First-principles data

[r2SCAN + spin-orbit coupling] rhombohedral BaCN2 in No. 167, electrons: Seebeck coefficient at 600 K (doping 1e+18 per cm³) = -560 μV/K, Seebeck coefficient at 600 K (doping 1e+19 per cm³) = -363 μV/K, Seebeck coefficient at 600 K (doping 1e+20 per cm³) = -176 μV/K, Seebeck coefficient at 600 K (doping 1e+21 per cm³) = -40 μV/K
[HSE06 + spin-orbit coupling] scheelite-type BaWO4 in I41/a, electrons: Seebeck coefficient at 600 K (doping 1e+18 per cm³) = -781 μV/K, Seebeck coefficient at 600 K (doping 1e+19 per cm³) = -583 μV/K, Seebeck coefficient at 600 K (doping 1e+20 per cm³) = -386 μV/K, Seebeck coefficient at 600 K (doping 1e+21 per cm³) = -196 μV/K